DFT results

crystal  case  method  remark  defect level (0/-2) above EV of a-Al2O3 [eV]
interstitial O near the interface of amorphous Al2O3 on amorphous SiO2  0.1 Å into the amorphous SiO2 from interface 2, bonded to 1 Al + 1 O at charge +1, bonded to 3 Al at charge -2  DFT (r2SCAN)  one site in one model; the same calculation in HSE06 missed its lab check  0.67